{"formula": "Mo₂WV", "sg": "Fm-3m", "case": "(100)-oriented surface, terminated by 2 Mo over VW", "xc": "r²SCAN", "E_vac − EF [eV]": 3.87}
{"formula": "Al₃AgSc₄", "sg": "Pmmm", "case": "(001)-oriented surface, terminated by ScAg over ScAl", "xc": "r²SCAN", "E_vac − EF [eV]": 3.75}
{"formula": "CaNiIn2", "sg": "Cmcm", "case": "(001) surface, ending in In over CaNi", "xc": "r²SCAN", "E_vac − EF [eV]": 4.16}
{"formula": "Zr2TiInN", "sg": "P4/mmm", "case": "(001) surface, ending in Zr2N over TiIn", "xc": "r²SCAN", "E_vac − EF [eV]": 3.38}
{"formula": "Ir₆MnW", "sg": "P4/mmm", "case": "(100)-oriented surface, terminated by a half-occupied layer of MnIr over 2 Ir", "xc": "r²SCAN", "E_vac − EF [eV]": 4.70}
{"formula": "Nb3In", "sg": "Pm-3n", "case": "(110) surface, ending in half a plane of In over Nb", "xc": "r²SCAN", "E_vac − EF [eV]": 4.36}
{"formula": "Pd₃La₇", "sg": "P6₃mc", "case": "(10-10)-oriented surface, terminated by La over 2 La", "xc": "r²SCAN", "E_vac − EF [eV]": 2.60}
{"formula": "CoZr₂P", "sg": "P2₁/m", "case": "(10-1)-oriented surface, terminated by 2 Zr over CoP", "xc": "r²SCAN", "E_vac − EF [eV]": 3.16}
{"formula": "AgCu₅BaP₂", "sg": "P4/mmm", "case": "(100)-oriented surface, terminated by Cu₃P₂ over BaCu₂Ag", "xc": "r²SCAN", "E_vac − EF [eV]": 5.09}
{"formula": "CrN2", "sg": "P63/mmc", "case": "(0001) surface, ending in N over Cr", "xc": "r²SCAN", "E_vac − EF [eV]": 6.90}
{"formula": "Al₁₂CoMn", "sg": "Amm2", "case": "(010)-oriented surface, terminated by 4 Al over MnCoAl₄", "xc": "r²SCAN", "E_vac − EF [eV]": 4.06}
{"formula": "Pt₂Ca₂Ge", "sg": "C2/c", "case": "(001)-oriented surface, terminated by a half-occupied layer of Ge over Ca", "xc": "r²SCAN", "E_vac − EF [eV]": 2.97}
{"formula": "Ba2In3Sn", "sg": "Cm", "case": "(20-1) surface, ending in Ba over In and Sn", "xc": "r²SCAN", "E_vac − EF [eV]": 2.42}
{"formula": "NbTi₇N₈", "sg": "Fm-3m", "case": "(110)-oriented surface, terminated by Ti₄N₄ over Ti₃NbN₄", "xc": "r²SCAN", "E_vac − EF [eV]": 3.10}
{"formula": "Al₃Fe₂", "sg": "I4/mmm", "case": "(001)-oriented surface, terminated by Al over Fe", "xc": "r²SCAN", "E_vac − EF [eV]": 3.28}
{"formula": "Hf₃C₂N", "sg": "Immm", "case": "(001)-oriented surface, terminated by a half-occupied layer of HfN over HfC", "xc": "r²SCAN", "E_vac − EF [eV]": 2.42}
{"formula": "Pd₃CaP", "sg": "Aea2", "case": "(011)-oriented surface, terminated by a half-occupied layer of Pd over Pd and P", "xc": "r²SCAN", "E_vac − EF [eV]": 4.22}
{"formula": "Fe₂Ca₂Si₂C", "sg": "C2/m", "case": "(100)-oriented surface, terminated by a half-occupied layer of Ca over C", "xc": "r²SCAN", "E_vac − EF [eV]": 2.66}
{"formula": "In₄NiCa", "sg": "Cmcm", "case": "(100)-oriented surface, terminated by In4NiCa over In4NiCa", "xc": "r²SCAN", "E_vac − EF [eV]": 4.04}
{"formula": "YPdAu2", "sg": "Pmmn", "case": "(010) surface, ending in 2 Au over YPd", "xc": "r²SCAN", "E_vac − EF [eV]": 4.97}
{"formula": "3R-silver nickelate", "sg": "R-3m", "case": "(01-12)-oriented surface, terminated by O over AgNi", "xc": "r²SCAN", "E_vac − EF [eV]": 5.28}
{"formula": "TiInAgS₃", "sg": "Cmcm", "case": "(011)-oriented surface, terminated by S over S and In", "xc": "r²SCAN", "E_vac − EF [eV]": 5.38}
{"formula": "SnCu₃", "sg": "Pm-3m", "case": "(110)-oriented surface, terminated by a half-occupied layer of CuSn over 2 Cu", "xc": "r²SCAN", "E_vac − EF [eV]": 4.61}
{"formula": "CuGdGe", "sg": "P6₃/mmc", "case": "(0001)-oriented surface, terminated by a half-occupied layer of Gd over CuGe", "xc": "r²SCAN", "E_vac − EF [eV]": 2.47}